Q: What does r2SCAN give for MgSc2Pd3 [P4/mmm] (at 2.5 GPa)?
A: The cell volume per atom is 16.9 Å^3/atom.

Task: estimate the rVV10 result for SnMoSe4 (tin molybdenum selenide) [Cm, No. 8].
Answer: cell volume per atom 24.5 Å^3/atom